| Formula | Case | Theory | Remark | gas-phase ΔE_el part of the activation Gibbs energy at 25 °C [kJ mol⁻¹] | Implicit-solvent correction to the activation free energy at 25 °C [kJ mol⁻¹] | ZPE correction to the activation free energy at 25 °C [kJ mol⁻¹] | Thermal correction to ΔH‡ at 25 °C (ZPE not included) [kJ mol⁻¹] | Entropy term (-TΔS) of the free energy barrier at 25 °C [kJ mol⁻¹] |
|---|---|---|---|---|---|---|---|---|
| TaO(OH)2–OTaO(OH)2 + H3O⁺(aq) (Ta–O acid hydrolysis, Ta2O5 cluster model) | no further explicit waters, etchant at 1 mol/L, hydrolysis | ωB97M-V/SMD//B3LYP-D4 | this method missed its lab check; the metal has fewer neighbors than in many solids, so may react far more easily than its film; the metal may hold too few waters; with so few waters the separated reactants lie too high, so the etchant seems too reactive; ωB97M-V's barriers on metals are below measured ones; forms with a further bridge, which can be much lower, were left out | 104.3 | -42.3 | -4.4 | -2.4 | 4.1 |
| HF2⁻-mediated Si–Ge bond scission in the SiGe model cluster SiH(GeH3)(SiH3)-GeH3 in water | 3 additional explicit water molecules, 1 M etchant, associative mechanism | ωB97M-V/SMD//B3LYP-D4 | this method missed its lab check; ωB97M-V's barriers for Ge and SiGe are far above those from measured etch rates | -0.8 | 53.2 | -9.0 | 3.1 | 48.4 |